At the DFT-r2SCAN level, a neutral aluminum monovacancy in monoclinic CaMgAl [C2/m] (36-atom cell) shows an average DOS within approximately ±0.4 eV of the Fermi level of 0.524 states/eV per atom.

At the DFT-PBEsol level, a neutral nitrogen monovacancy in orthorhombic K₂CuPbN₆O₁₂ [Fmmm] (44-atom cell) shows an average DOS within approximately ±0.4 eV of the Fermi level of 0.187 states/eV per atom, a spin polarisation in the vicinity of the Fermi level of -52.80 %, a total spin magnetic moment of the cell of 2.997 μ_B and a maximum spin magnetic moment on a single atom of 0.460 μ_B.

According to DFT-r2SCAN, orthorhombic LaScHfPt₂ [F222] has an average DOS within approximately ±0.4 eV of the Fermi level of 0.834 states/eV per atom, a Voigt–Reuss–Hill shear modulus of 28.08 GPa, a VRH Young's modulus of 77.82 GPa, a polycrystalline Poisson's ratio ν (Hill average) of 0.386, a vL (polycrystal) of 3.718 km s⁻¹ and a transverse acoustic velocity vT in polycrystalline form of 1.604 km s⁻¹.

According to SCAN+rVV10, substitutional bismuth on the germanium site in tetragonal Pt₂Ge [I4/mmm] (1 in 8) has an average DOS within approximately ±0.4 eV of the Fermi level of 0.274 states/eV per atom.

According to v2-sregTM, Sc2AlSi2 [Immm] has an average DOS within approximately ±0.4 eV of the Fermi level of 0.452 states/eV per atom.

According to DFT-r2SCAN, substitutional boron on the carbon site (next to 3 Mo and 3 Ti) in hexagonal Ti₂MoC₂Si [P6̄m2] (1 in 16) (remark: doubtful: the cells may differ in a second way, such as a distortion that only some of them made, so their differences needn't come from the stated change) has an average DOS within approximately ±0.4 eV of the Fermi level of 0.379 states/eV per atom.

At the r2SCAN+SOC level, a neutral Sc vacancy in Sc2Ir5B2Si [P4/mbm] (40-atom cell) shows an average DOS within approximately ±0.4 eV of the Fermi level of 0.273 states/eV per atom.

According to DFT-PBEsol, substitutional ruthenium on the rhodium site (11-fold site) in hexagonal ScRh₆P₄ [P6̄] (1 in 18) has an average DOS within approximately ±0.4 eV of the Fermi level of 0.478 states/eV per atom.